Computed values

[SevenNet-l3i5 (machine-learned potential)] AuGaSe₂ (P3m1): G_Hill = 7.07 GPa, isotropic Young's modulus in the Voigt–Reuss–Hill (VRH) scheme = 20.17 GPa, elastic tensor component C11 = 51.67 GPa, elastic tensor component C12 = 39.06 GPa, elastic tensor component C13 = 41.15 GPa, elastic tensor component C33 = 82.04 GPa
[PET-OMAD-S (machine-learned potential)] CaI₂, 2D sheet: E_form = -1.78 eV/atom
[PBE+D3(BJ)] Mo₄S₃Se₄Te (Cm), ε = +1.6% along [010], all other strain components zero: hole effective mass (harmonic mean over directions) = 0.931 m_e, strain energy E_s = 2.667 meV atom⁻¹, longitudinal stress in uniaxial tension (+) or compression (−) = 2.893 GPa
[LDA] Fe₃CoNi₈ (P2/m), (010)-plane biaxial strain: +3%: lattice parameter along the a axis = 5.027 Å, lattice parameter b = 3.310 Å, c-axis length = 7.923 Å, density ρ = 9.211 g/cm³, mean nearest-neighbor separation = 2.417 Å, shortest Ni nearest-neighbour distance = 2.418 Å